{"formula": "Rb3SO4F", "sg": "P-43m, cubic", "xc": "DFT-PBEsol", "static permittivity": 5.9}
{"formula": "Rb2HgGeSe4", "sg": "I-42m, tetragonal", "case": "-1.5% biaxial strain in the (100) plane, other dimensions held", "xc": "DFT-r2SCAN", "static permittivity": 9.5}
{"formula": "MgLa2TiO6", "sg": "C2/m", "case": "+1.2% uniaxial strain along [001]", "xc": "DFT-r2SCAN", "static permittivity": 36.0, "experiment": "unstrained La(Mg0.5Ti0.5)O3 (alloy, cubic): static permittivity 26.5"}
{"formula": "CsNa2SbO4", "sg": "I-42m, tetragonal", "xc": "r2SCAN+D3(BJ)", "static permittivity": 6.2}